Simulation summary

r²SCAN ΔSCF on r²SCAN+rVV10 geometries gives a surface Mo atom (bonded to 10 Mo, and to 2 C and Ru of the adsorbate; 0.1 Å below the adsorbate-free surface's top heavy atom) beside the adsorbed product of the step Ru(dmbd)(CO)3 → Ru(dmbd)(CO)2* + CO* (dmbd = 2,3-dimethylbutadiene) on adsorbate-free Mo (110) facet (adsorption density 0.89 nm⁻²) (remark: its lab check passed, but had no case like this; the product may have lower forms) a Mo 3d5/2 binding energy (referenced to the Fermi level, calibrated to one measured line) of 227.45 eV, a XPS chemical shift of Mo 3d5/2 from the substrate component of -0.44 eV, an initial-state part of BE(Mo 3d5/2) − BE(substrate Mo 3d5/2) of -0.42 eV and a final-state component of the Mo 3d5/2 CLS (referenced to the substrate line) of -0.02 eV.